DFT results

hexagonal silicon(IV) oxide (P6$_2$22, #180) by non-SCC DFTB (tight binding) -> ΔE (vs. C2/c phase) 4.72 meV/atom
tetragonal antimony dioxide (P4$_2$/mnm, #136) by SCAN (remark: doubtful: it includes the strain energy of another functional's geometry) -> ΔE (vs. C2/c phase) 270.2 meV/atom
rutile GeO2 (P42/mnm) by MACE-MPA-0 (machine-learned potential) -> ΔE (vs. C2/c phase) -14.14 meV/atom
Ta2O5 (I4/mmm) by SCAN (remark: doubtful: it includes the strain energy of another functional's geometry) -> ΔE (vs. C2/c phase) 177.9 meV/atom